Simulation summary

compound & case & method & remark & Si dopant formation energy with α-cristobalite as the source and m-HfO$_{2}$ as the sink [eV per Si] & absolute value of the change in the vacuum potential jump on dopant incorporation [eV] \\
\hline
freestanding HfO$_{2}$ membrane with (001) faces and 6 cation layers, derived from the monoclinic P21/c polymorph & 2×1 cell, bare, doped with 1 Si for Hf per 53 Å² cell, dopants in the middle layers & r²SCAN on r²SCAN+rVV10 geometries & not checked against measurements & 1.734 & 0.13 \\